DFT results

According to HSE06 hybrid DFT, Ca2MgBeSb2H2 in P3m1 (3 + 3 superlattice) has an energy of formation of -0.6 eV/atom.